According to HSE06 ΔSCF on r²SCAN geometries, an O atom (neighbours Ga at 1.85 Å (which has 4 O), Ga at 1.89 Å (4 O), In at 2.09 Å (5 O)) in InGaZnO4 quenched into the amorphous state at 270 K ps⁻¹ (no defects, quench #6) (remark: not checked against measurements; a learned potential made the glass) has an O 1s core-level shift (CLS) from the mean O binding energy in the pristine film of 0.45 eV. At the LAK ΔSCF on r²SCAN geometries level, an O atom (neighbours Ga at 1.87 Å (which has 4 O), Ga at 1.90 Å (4 O), Zn at 2.10 Å (4 O), In at 2.38 Å (5 O); 2.35 Å from the defect) at interstitial H (charge -1; as H on metal; nearest metals In at 1.9 Å, In at 1.9 Å, Ga at 2.8 Å, Ga at 2.9 Å and In at 3.2 Å) in amorphous In-Ga-Zn-O (In:Ga:Zn = 4:2:3) (remark: not checked against measurements; a learned potential made the glass; usually not the lowest form at this charge; without the cell's charged background, about 0.2 eV higher per unit of positive charge) shows an O 1s core-level shift (CLS) from the mean O binding energy in the pristine film of 0.21 eV.